We ran hybrid DFT (HSE06) on La-doped wurtzite Al0.83Sc0.17N with La on 8.33% of cation sites (cell and ions relaxed to zero stress, single Al36Sc8La4N48 SQS cell) (remark: the same calculation in r2SCAN+rVV10 missed its lab check) and found that its electromechanical coupling kt² is 12.7 %.